First-principles data

1. Ga3NPAs [P3m1]: DFT (r2SCAN) volume 18.0 Å³/atom